First-principles data

Crystal & Symmetry & System & Theory & Result \\
\hline
La3CoAl3Si2 & P-62m & - & DFT-r2SCAN & computed energy band gap 0.0 eV \\
Sc3Ti3Ru2Al4 & I4/mmm, tetragonal & +6.75% shear strain between [100] and [001] & vdW-DF & computed energy band gap 0.0 eV \\
Hf4SiGe3 & Pm, monoclinic & - & DFT-r2SCAN & computed energy band gap 0.0 eV \\
Ga5Al2P3Sb4 & R3m, rhombohedral & -1.5% biaxial strain in the (0001) plane & DFT-r2SCAN & lattice strain perpendicular to the (0001) planes 0.693 % \\